crystal, space group, theory, result
hexagonal Ge3 La1 Rh6 Sb1, No. 187, r2SCAN, lanthanum electric field gradient (Vzz) -6.74 ×10²¹ V/m²; EFG asymmetry parameter η at the La site 0.00; abs(CQ) for La 33.6 MHz; highest-frequency La NQR line 7.20 MHz; germanium electric field gradient (Vzz) 7.69 ×10²¹ V/m²; EFG asymmetry parameter η at the Ge site 0.40
monoclinic C16H15N3O, No. 4, r2SCAN+rVV10, oxygen electric field gradient (Vzz) -17.6 ×10²¹ V/m²; EFG asymmetry parameter η at the O site 0.26; abs(CQ) for O 10.9 MHz; highest-frequency O NQR line 3.23 MHz
AuSn4Se2S, P2/m, r2SCAN+rVV10, sulfur electric field gradient (Vzz) 0.84 ×10²¹ V/m²; EFG asymmetry parameter η at the S site 0.99; abs(CQ) for S 1.40 MHz; highest-frequency S NQR line 0.809 MHz
triclinic C26H32N8O6S2, No. 2, r2SCAN+rVV10, sulfur electric field gradient (Vzz) 6.27 ×10²¹ V/m²; EFG asymmetry parameter η at the S site 0.28; abs(CQ) for S 10.5 MHz; highest-frequency S NQR line 5.33 MHz
orthorhombic ScZrNiCu intermetallic, No. 38, r2SCAN, scandium electric field gradient (Vzz) -1.81 ×10²¹ V/m²; EFG asymmetry parameter η at the Sc site 0.73; abs(CQ) for Sc 9.64 MHz; highest-frequency Sc NQR line 1.95 MHz; zirconium electric field gradient (Vzz) 1.48 ×10²¹ V/m²; EFG asymmetry parameter η at the Zr site 0.91
monoclinic Sr2Pt2In3 intermetallic, No. 12, r2SCAN, strontium electric field gradient (Vzz) -7.40 ×10²¹ V/m²; EFG asymmetry parameter η at the Sr site 0.47; abs(CQ) for Sr 54.6 MHz; highest-frequency Sr NQR line 8.94 MHz
Y5AlTe4, I4/m, r2SCAN+rVV10, aluminum electric field gradient (Vzz) 0.94 ×10²¹ V/m²; EFG asymmetry parameter η at the Al site 0.00; abs(CQ) for Al 3.33 MHz; highest-frequency Al NQR line 0.999 MHz; tellurium electric field gradient (Vzz) 4.05 ×10²¹ V/m²; EFG asymmetry parameter η at the Te site 0.24
tetragonal gadolinium cobalt aluminum germanide (Gd2CoAl4Ge2), No. 139, r2SCAN, gadolinium electric field gradient (Vzz) 4.02 ×10²¹ V/m²; EFG asymmetry parameter η at the Gd site 0.06; abs(CQ) for Gd 123 MHz; highest-frequency Gd NQR line 61.7 MHz; cobalt electric field gradient (Vzz) 1.90 ×10²¹ V/m²; EFG asymmetry parameter η at the Co site 0.01